Simulation summary

moganite (SiO2) (C2/c, monoclinic) ((010) plane strained biaxially by +0.5%) was studied in r²SCAN, where its total (electronic + ionic) dielectric constant equals 4.4. Experiment gives unstrained SiO2 (amorphous, fused quartz) a static permittivity of 3.9 (at 1 MHz).

Within PBEsol, KBaAs (F-43m, cubic) (remark: doubtful) is found to have a total (electronic + ionic) dielectric constant of 10.5.

ScAlN2 (R-3m) (at 12 GPa) was studied in PBEsol, where its total (electronic + ionic) dielectric constant equals 27.4.

Sr2ZnO2Br2 (C2/m, monoclinic) ((100) plane strained biaxially by +0.5%) was studied in PBEsol, where its total (electronic + ionic) dielectric constant equals 12.0.

SrInGaSe4 (I222, orthorhombic) was studied in r2SCAN+D4, where its total (electronic + ionic) dielectric constant equals 11.4.

LiCNS (R3m) was studied in r²SCAN, where its total (electronic + ionic) dielectric constant equals 3.9.

TaAsO5 (P4/nmm) (-3.6% uniaxial strain along [110], other dimensions held) was studied in r²SCAN, where its total (electronic + ionic) dielectric constant equals 14.1.

In2CN2O2 (P6_3/mmc, hexagonal) was studied in PBEsol, where its total (electronic + ionic) dielectric constant equals 19.9.